DFT results

| crystal | space group | case | functional | remark | result |
|---|---|---|---|---|---|
| reconstructed β-Si3N4(0001) surface, free of adsorbates | - | one impact of a neutral 5 eV H atom, impacting along the normal, in-plane distances 1.78 Å from N (0.8 Å below the top) and 0.46 Å from Si (1.9 Å below the top), at 0 K, when the force on the projectile peaks | RPBE on r2SCAN geometries | not checked against measurements; one trajectory, not a mean | E_pot relative to the resting slab plus the isolated projectile 4.33 eV |
| VSi2 | P6222 | oxygen trapped by the vanadium vacancy, O adjacent to 3 Si, relative to the defect-free crystal and gas-phase O2, pure V as reservoir for the removed V | PBEsol on rescaled r2SCAN geometries | not checked against measurements | solution energy E_sol excluding zero-point energy 1.52 eV; solution energy including r2SCAN zero-point energy 1.56 eV |
| O vacancy defect near the Si(001)–nitrided SiO2 interface | - | 0.9 Å from interface 1 into the Si, bonded to 2 Si atoms | TASK | one site in one model; shallow levels aren't counted | most stable charge state over the full Si bandgap 0.00 e |
| aqueous cleavage of the Si-O bond of Si(OH)2-O in the ring Si(OH)2O(SiH2O)4 (a cluster model of SiO2) by OH⁻ with N(CH3)4⁺ | - | 3 additional explicit water molecules, 1 M preassociated etchant, associative pathway | LC-ωPBE-D3(BJ)/SMD//B3LYP-D4 | this method missed its lab check | Gibbs free energy of activation ΔG‡ at 25 °C for the greatest climb from the reactants or any previously reached minimum 70.6 kJ/mol; log10 k (Eyring, per bond, k in s⁻¹, 25 °C, 1 M preassociated etchant) 0.4 |
| bilayer of SnSSe (Se-Sn-S from the bottom) on SnSSe (S-Sn-Se from the bottom) in AbC BcA stacking | - | bottom-up stacking notation, uppercase anions | DFT (LDA) | not checked against measurements | E − E(AbC AbC) 30.91 meV per unit cell; vertical separation between the closest atomic planes of neighboring layers 3.006 angstrom; ω_shear (rigid layers) 14.7 cm^-1; layer-breathing phonon frequency with the layers treated as rigid 28.8 cm^-1 |
| gas-phase formation of TaH2I3 and AlH2I from TaHI4 and AlH3 via ligand exchange | - | - | ωB97M-V//ωB97X-D3(BJ) | not checked against measurements | TS enthalpy at 298 K relative to separated reactants (singlet pathway, step 2 of 2) -90.2 kJ/mol |
| CH2 adsorbed on the Ru(0001) surface precovered with 11.8 × 10^14 O atoms/cm² | - | slab cell with a surface area of 1.02 nm² | r2SCAN+rVV10//rev-vdW-DF2 | the same calculation in rev-vdW-DF2 missed its lab check on clean surfaces | formation energy referenced to gas-phase CH4 and H2 1.27 eV; coverage-induced change in adsorption energy from the clean surface (positive if weaker) 0.90 eV |
| amorphous Ga2O3 (a-Ga2O3) | - | O atom (bonded to 3 Ga; 3.70 Å from the defect) at interstitial H (charge -1; as H on metal; nearest metals Ga at 1.5 Å, Ga at 2.6 Å, Ga at 2.6 Å, Ga at 2.7 Å and Ga at 3.4 Å) | DFT (r2SCAN) | not checked against measurements; a learned potential made the glass; usually not the lowest form at this charge; without the cell's charged background, about 0.2 eV higher per unit of positive charge; with the core hole its sign may differ | O 1s XPS binding energy shift (initial-state approximation) referenced to the mean of all O sites in the defect-free film -0.02 eV; O 1s binding energy shift without final-state effects, relative to the same atom in the absence of the defect 0.01 eV |
| Cu in place of one N atom 2.1 Å below the TiN(100) surface | - | - | RPBE on rescaled rev-vdW-DF2 geometries | the same calculation in rev-vdW-DF2 missed its lab check on pure metals; reference state: run without spin, though it may be magnetic | impurity segregation energy, E(this site) − E(same site type 4.3 Å deep) 0.10 eV |
| CHC adsorbed on Al-terminated Ni2Al3(10-11) | - | - | rev-vdW-DF2 | - | d_min(C–Al), adsorbate C to surface Al 1.93 angstrom; C–C bond length in the adsorbate 1.40 angstrom; d_C–H of the adsorbed species 1.10 angstrom |
| the sublimation Ti2(C7H17N2O)2(OiPr)6(s) → Ti2(C7H17N2O)2(OiPr)6(g) (C7H17N2O has SMILES CN(C)CC([O-])CN(C)C) | - | molecular crystal, space group C2/c, 4 formula units per primitive cell, hypothetical packing copied from the Zr analogue, an ordered model of a disordered crystal | rev-vdW-DF2 | this method missed its lab check on differences between like compounds; the molecule's bonding changes as it leaves the crystal; this functional's sublimation energies depend on the pseudopotentials | energy of sublimation in the static-lattice approximation 159.5 kJ/mol; sublimation enthalpy at 298 K, estimated as the static lattice energy magnitude minus 2RT 154.6 kJ/mol; negative of the intermolecular lattice energy 192.8 kJ/mol; molecular relaxation energy (gas-phase minimum minus isolated molecule at its crystal geometry) -33.3 kJ/mol |
| otherwise H-passivated Ge(001)-2×1 surface | - | reaction SiH2Cl2(g) → SiH2Cl* + Cl* (dissociative adsorption; SiH2Cl goes to the Ge atom and Cl to the B atom) at the two atoms of one dimer (bare Ge and bare B), in-plane supercell area 2.56 nm² | HSE06-D3(BJ)//r2SCAN+rVV10 | not checked against measurements; its electronic state is in doubt | product energy referenced to the separated reactants -1.29 eV |
| pristine copper (100) substrate | - | Cl atom (bonded to B, and to Cu of the surface; one of 2 alike) of intact adsorbed BCl3, adsorbed at an areal density of 0.99/nm² | RPBE ΔSCF on r2SCAN+rVV10 geometries | not checked against measurements | ΔBE(Cl 2p3/2) vs. Cl bonded to B in BCl3(g) (adsorbate-free surface work function Φ added) -3.17 eV |
| Ge-O bond breaking by acid hydrolysis (H3O⁺, aqueous) in the Ge(OH)3-OGe(OH)3 cluster model of GeO2 | - | plus 6 explicit H2O, etchant conc. 1 M, proceeding associatively | LC-ωPBE-D3(BJ)/SMD//B3LYP-D4 | this method missed its lab check; the change with temperature is unreliable; probably too high, as the hydronium must stay beside the bond | decadic logarithm of the Eyring–Polanyi rate per bond in s⁻¹ at 80 °C with etchant at 1 mol dm⁻³ 3.6; decadic logarithm of the Eyring–Polanyi rate per bond in s⁻¹ at 160 °C with etchant at 1 mol dm⁻³ 3.0 |
| substitutional Cl on the O site in amorphous Ga-Zn-O (Ga:Zn = 1:1) | - | in place of an O atom that had two Ga neighbors at 1.83 and 1.88 Å and one Zn neighbor at 1.99 Å | HISS | a learned potential made the glass; not checked against measurements; one site in one model; includes a lasting rearrangement of the glass | Fermi level, counted upwards from the conduction band minimum, at which the ion takes two electrons and parts into a neutral O vacancy and a distant ion (charge +1) 0.17 eV |
| amorphous mixed oxide of indium, gallium and zinc in the atomic proportions 3:2:1 | - | O atom (bonded to 2 Ga and 1 Zn; 2.55 Å from the defect) at an O vacancy with one H 2.9 Å away (charge -1; as H on metal; the missing O was bonded to 1 In, 1 Ga and 2 Zn; the metals nearest to the vacant site are Ga at 1.7 Å, In at 1.9 Å, Zn at 2.2 Å, Zn at 2.3 Å and In at 3.6 Å) | DFT (r2SCAN) | not checked against measurements; a learned potential made the glass; it may ionize in a larger cell; metals trap two of the electrons, and in HSE06 such forms are almost never as stable as charge +1; without the cell's charged background, about 0.2 eV higher per unit of positive charge; with the core hole its sign may differ | O 1s XPS binding energy shift (initial-state approximation) referenced to the mean of all O sites in the defect-free film -0.15 eV; O 1s binding energy shift without final-state effects, relative to the same atom in the absence of the defect -0.24 eV |
| amorphous InGaZnO4 (a-InGaZnO4) | - | nearest metal to an H on metal at an O vacancy holding one H (charge -1; with two electrons trapped on metals) | HSE06 on r2SCAN geometries | such values missed their lab check, which had only other elements; a learned potential made the glass; most sites may ionize in a larger cell; some sites include a lasting rearrangement of the glass; most sites are probably less stable than at charge +1 | mean magnitude of the ¹¹⁵In quadrupolar coupling constant C_Q over 16 sites where that atom is In 308 MHz; smallest absolute ¹¹⁵In quadrupole coupling constant C_Q among 16 sites where the atom is In 97 MHz; ¹¹⁵In quadrupole coupling e²qQ/h (C_Q), largest magnitude among 16 sites occupied by In 472 MHz; ¹¹⁵In C_Q magnitude std. dev. (1σ, 16 In sites) 95 MHz; mean absolute value of C_Q(In-115) over the 7 sites bonded to 4 O plus 1 H 289 MHz; mean absolute value of C_Q(In-115) over the 7 sites bonded to 5 O plus 1 H 293 MHz |
| SiH3SiH2/CoSi(100) adsorption system (Co/Si-terminated, 3.4 CO/nm² preadsorbed) | - | slab cell with a surface area of 1.17 nm² | rev-vdW-DF2 | - | d_min(Si–Co), adsorbate Si to surface Co 2.29 angstrom; nearest-neighbor distance from adsorbate Si to surface Si 2.78 angstrom; d_min(H–Co), adsorbate H to surface Co 1.53 angstrom; longest Si–H bond in the adsorbed species 1.80 angstrom; Si–Si bond length in the adsorbate 2.40 angstrom |
| intermediate of the gas-phase ligand exchange Ti(N(CH3)2)4 + SiH2I2 → Ti(N(CH3)2)3I + SiH2IN(CH3)2 | - | S = 0, new bonds formed and old bonds not yet broken | PBE0-D3(BJ)//ωB97X-D3(BJ) | not checked against measurements | H(298 K) − ΣH(free reactants, 298 K) -26.1 kJ/mol |
| α-cristobalite SiO2(101) surface with 4.9 Si-CH3 groups per nm² | - | etch step (*O)3Si(CH3) + HF(g) + NH3(g) → (*O)2SiF(CH3) + *OH + NH3(g) (HF breaking the Si-O back bond, with NH3 as the proton's relay), A_cell = 1.63 nm² | transition-state theory on RPBE//r2SCAN+rVV10 | r2SCAN+rVV10 missed its lab check on barriers; the saddle may be that of another motion | base-10 logarithm of the first-order rate constant in s⁻¹ for reaction of the adsorbed reactant at 25 °C -18.9; base-10 logarithm of the first-order rate constant in s⁻¹ for reaction of the adsorbed reactant at 250 °C -6.1; base-10 logarithm of the first-order rate constant in s⁻¹ for reaction of the adsorbed reactant at 600 °C 0.6 |
| dimerized Si(100)-(2×1) slab with one Si–NH2 and one Si–H bond per dimer (all Si–NH2 on the same side of the row) | - | band of the N-H stretch of NH bonded to Hf and Si (one mode per cell) at the reacting site after the step N-H* + Hf(NEtMe)4 → N-Hf(NEtMe)3* + HNEtMe, 1.2 nm² per periodic cell | r2SCAN+rVV10 | the product may have lower forms | harm. freq. 3469 cm^-1; 0→1 transition wavenumber (Morse oscillator estimate) 3309 cm^-1; harmonic band position after H → D exchange 2534 cm^-1 |
| monoclinic HfO2 | P21/c | S on O's site next to a vacancy of O, on the O site with 3 Hf neighbours at a mean 2.08 Å and the O site with 3 Hf neighbours at a mean 2.08 Å, net spin 1 μB at charge +3 and 0 μB at charge +2, in a metastable form at charge +3 | hybrid DFT (HSE06) | it has rearranged away from the named sites; one charge is never the lowest (negative U) | (+3/+2) triple donor level above the valence band 0.74 eV; (+3/+2) triple donor level below the conduction band 4.98 eV |
| amorphous mixed oxide of indium, gallium and zinc in the atomic proportions 5:1:3 | - | O atom (bonded to 3 In and 1 Zn; 4.00 Å from the defect) at an O vacancy holding one H (charge -1; as H on metal; the missing O was bonded to 4 In; nearest metals In at 1.8 Å, In at 1.9 Å, In at 2.1 Å, In at 2.8 Å and Ga at 3.7 Å) | LAK on r2SCAN geometries | such values missed their lab check; a learned potential made the glass; it may ionize in a larger cell; metals trap two of the electrons, and in HSE06 such forms are almost never as stable as charge +1 | C_Q(¹⁷O) 2.12 MHz |
| HCHO* → HCO* + H* on Cp-precovered Rh(111) (1.9 Cp/nm²) | - | slab cell with a surface area of 1.57 nm² | RPBE//rev-vdW-DF2 | not checked against measurements | reaction energy for separately adsorbed reactants and products -0.46 eV |